With r2SCAN meta-GGA, we obtain for CoNi2Pd [P4/mmm] a volume of 11.9 Å³ per atom. Calculations on LaCdO2Br [I4mm] with DFT (PBEsol) yield a volume of 20.9 Å³ per atom. With HSE06 hybrid DFT, we obtain for Al6Nb2Ni3Rh [I4mm] a volume of 13.6 Å³ per atom. With AM05, we obtain for Cd2RhScZn2 [Imm2] a volume of 16.6 Å³ per atom.